Computed values

bare α-Al2O3(0001), N atom (bonded to 2 C and Al, and to Al of the surface; one of 3 alike) of intact adsorbed Al(NMe2)3, coverage 0.73 per nm²
functional: HSE06 ΔSCF on r2SCAN+rVV10 geometries
remark: not checked against measurements; partly dissociated, with a bond stretched by over 18%
N 1s binding energy shift relative to N bonded to 2 C and Al in gas-phase Al(NMe2)3: 0.43 eV